DFT results

NbRu2Al (space group Fm-3m), Ag_Al, 12.5% Ag substitution / r2SCAN meta-GGA / lattice parameter a: 6.167 angstrom / average bond length at the dopant site (8 nearest neighbors): 2.743 angstrom / change in average atomic volume: 0.610 %